(11-20) Zr4SnC2Sb surface [P-6m2], 6.7 Å slab / HSE06 (remark: doubtful: it includes the strain energy of another functional's geometry) / specific surface energy 1.89 J m⁻²
(1 1 0) CuMoO4 surface [Cmcm], 4.8 Å slab / r2SCAN / net magnetization 0.17 μB/atom